Calculated properties

SevenNet-l3i5+D3(BJ) (machine-learned potential) gives ordered CuIn0.5Al0.5O2 [P-3m1, no. 164] an arithmetic mean of the Voigt and Reuss shear moduli of 48.62 GPa, an isotropic Young's modulus in the Voigt–Reuss–Hill (VRH) scheme of 131.7 GPa, a C11 of 195.8 GPa, a C12 of 91.93 GPa, a C13 of 103.6 GPa and a C33 of 471.8 GPa. PET-MAD-S 1.6 (machine-learned potential) gives GaBP2 [R3m] an arithmetic mean of the Voigt and Reuss shear moduli of 81.25 GPa, an isotropic Young's modulus in the Voigt–Reuss–Hill (VRH) scheme of 196.1 GPa, a C11 of 212.3 GPa, a C12 of 50.51 GPa, a C13 of 50.53 GPa and a C33 of 284.6 GPa. MACE-MPA-0 (machine-learned potential) predicts that LaBi2O4Cl [P4/mmm] (on the lattice of YBi2O4Cl) has an arithmetic mean of the Voigt and Reuss shear moduli of 24.72 GPa, an isotropic Young's modulus in the Voigt–Reuss–Hill (VRH) scheme of 67.81 GPa, a C11 of 174.6 GPa, a C12 of 108.0 GPa, a C13 of 49.81 GPa and a C33 of 95.45 GPa. PET-OMat-S (machine-learned potential) predicts that ordered Ba0.5Ca0.5Mg2P2 [P2/m, no. 10] has an arithmetic mean of the Voigt and Reuss shear moduli of 37.06 GPa, an isotropic Young's modulus in the Voigt–Reuss–Hill (VRH) scheme of 90.11 GPa, a polycrystalline Poisson's ratio ν (Hill average) of 0.216, a polycrystalline P-wave velocity of 6.056 km/s, a transverse sound velocity vt of the polycrystalline aggregate of 3.646 km/s and an elastic Debye temperature θD of 417.7 K. PET-OMAD-S (machine-learned potential) gives ordered W0.5Mo0.5S3 [P4/mmm, no. 123] an arithmetic mean of the Voigt and Reuss shear moduli of 33.55 GPa, an isotropic Young's modulus in the Voigt–Reuss–Hill (VRH) scheme of 90.09 GPa, a C11 of 139.4 GPa, a C12 of 109.1 GPa, a C13 of 36.92 GPa and a C33 of 213.2 GPa. DFT-PBEsol gives CdZn3SeTe3 [P3m1] an arithmetic mean of the Voigt and Reuss shear moduli of 20.39 GPa, an isotropic Young's modulus in the Voigt–Reuss–Hill (VRH) scheme of 53.72 GPa, a C11 of 76.00 GPa, a C12 of 36.66 GPa and a C13 of 30.17 GPa. SevenNet-0 (machine-learned potential) predicts that BiGaO3 [P63/mmc] has an arithmetic mean of the Voigt and Reuss shear moduli of 42.21 GPa, an isotropic Young's modulus in the Voigt–Reuss–Hill (VRH) scheme of 115.3 GPa, a C11 of 165.9 GPa, a C12 of 115.1 GPa, a C13 of 134.0 GPa and a C33 of 216.3 GPa. GFN1-xTB (tight binding) predicts that In3Ga2N4As [Imm2, no. 44] has an arithmetic mean of the Voigt and Reuss shear moduli of 20.85 GPa, an isotropic Young's modulus in the Voigt–Reuss–Hill (VRH) scheme of 57.44 GPa, a polycrystalline Poisson's ratio ν (Hill average) of 0.378, an empirically predicted hardness HV of 3.148 GPa, a polycrystalline P-wave velocity of 4.196 km/s and a transverse sound velocity vt of the polycrystalline aggregate of 1.860 km/s. EAM (force field) predicts that AgNi [P3m1] has an arithmetic mean of the Voigt and Reuss shear moduli of 37.36 GPa, an isotropic Young's modulus in the Voigt–Reuss–Hill (VRH) scheme of 101.2 GPa, a C11 of 163.3 GPa, a C12 of 97.23 GPa, a C13 of 79.88 GPa and a C33 of 200.6 GPa. MACE-MPA-0 (machine-learned potential) predicts that Pt5IrGe2Si [Pm] has an arithmetic mean of the Voigt and Reuss shear moduli of 30.21 GPa, an isotropic Young's modulus in the Voigt–Reuss–Hill (VRH) scheme of 85.63 GPa, a polycrystalline Poisson's ratio ν (Hill average) of 0.417, a polycrystalline P-wave velocity of 3.634 km/s, a transverse sound velocity vt of the polycrystalline aggregate of 1.371 km/s and an elastic Debye temperature θD of 186.2 K. MACE-MPA-0+D3(BJ) (machine-learned potential) gives CuPt-ordered In2PAs [R3m] an arithmetic mean of the Voigt and Reuss shear moduli of 23.71 GPa, an isotropic Young's modulus in the Voigt–Reuss–Hill (VRH) scheme of 63.41 GPa, a C11 of 105.3 GPa, a C12 of 48.94 GPa, a C13 of 41.01 GPa and a C33 of 111.5 GPa. MACE-MPA-0+D3(BJ) (machine-learned potential) gives MgSiP2O8 [Amm2, no. 38] an arithmetic mean of the Voigt and Reuss shear moduli of 72.73 GPa, an isotropic Young's modulus in the Voigt–Reuss–Hill (VRH) scheme of 171.5 GPa, a polycrystalline Poisson's ratio ν (Hill average) of 0.179, a polycrystalline P-wave velocity of 7.532 km/s, a transverse sound velocity vt of the polycrystalline aggregate of 4.709 km/s and an elastic Debye temperature θD of 711.5 K. PET-MAD-S 1.6 (machine-learned potential) predicts that AlB2-type MoB2 has an arithmetic mean of the Voigt and Reuss shear moduli of 142.3 GPa, an isotropic Young's modulus in the Voigt–Reuss–Hill (VRH) scheme of 350.9 GPa, a C11 of 463.4 GPa, a C12 of 88.85 GPa, a C13 of 153.2 GPa and a C33 of 279.8 GPa. In the lab, MoB2 (phase not stated) shows a Young's modulus of 569 GPa. DFT-PBEsol gives CsGeCl3 [R3m, no. 160] an arithmetic mean of the Voigt and Reuss shear moduli of 10.34 GPa, an isotropic Young's modulus in the Voigt–Reuss–Hill (VRH) scheme of 24.68 GPa, a C11 of 27.08 GPa, a C12 of 5.61 GPa, a C13 of 8.37 GPa and a C33 of 21.96 GPa. MACE-MPA-0 (machine-learned potential) predicts that Pb2SnTiO6 [I4mm, no. 107] has an arithmetic mean of the Voigt and Reuss shear moduli of 17.56 GPa, an isotropic Young's modulus in the Voigt–Reuss–Hill (VRH) scheme of 48.93 GPa, a C11 of 204.4 GPa, a C12 of 48.56 GPa, a C13 of 47.46 GPa and a C33 of 74.03 GPa. SevenNet-0 (machine-learned potential) predicts that Ta [Im-3m] has an arithmetic mean of the Voigt and Reuss shear moduli of 10.81 GPa, an isotropic Young's modulus in the Voigt–Reuss–Hill (VRH) scheme of 31.85 GPa, a C11 of 227.3 GPa, a C12 of 183.4 GPa, a C44 of 6.44 GPa and a polycrystalline Poisson's ratio ν (Hill average) of 0.473. Measurements on it find a shear modulus of 69.2 GPa (bcc), a Young's modulus of 188 GPa (polycrystal, powder metallurgy, read from smoothed curve), a C11 of 261 GPa (bcc), a C12 of 157.4 GPa (single crystal, 300 K, adiabatic), a C44 of 81.8 GPa (bcc, single crystal, 300 K, adiabatic) and a Poisson's ratio of 0.36 (bcc).